Computed values

one Se atom on free-standing graphene with an N-substituted divacancy (4 rim atoms replaced) (position: landing site) was studied in HSE06-D3(BJ) on r2SCAN+rVV10 geometries (remark: the spin state depends on the k-mesh), where its net spin magnetisation equals 0.00 μ_B.
V_C near the nitrided SiO2/4H-SiC interface on the polar faces (5.8 Å into the 4H-SiC from interface 2, the C face, (000-1), of 4H-SiC against nitrided SiO2, at a site bonded to 4 Si) was studied in HSE06 (remark: one site in one model), where its spin-only total magnetic moment of the supercell, charge state +2 equals 0.00 μ_B and its shortest distance between Si atoms on opposite sides of the vacancy, charge state +2 equals 3.20 angstrom.